Calculated properties

Si(100) 2×1 with both atoms of every dimer bearing one H, after 5.1 HCl per nm² have adsorbed, cell area 1.18 nm² | r2SCAN+rVV10 (remark: a rebuilt layer, which a real surface needn't reach; from a provisional projection) | avg. ICOHP(Si–Si) of intact backbonds before modification (lifted surface Si bound to 3 added Cl) -5.06 eV | avg. ICOHP, intact back bonds to Si (modified surface, lifted surface Si bonded to 3 added Cl) -5.65 eV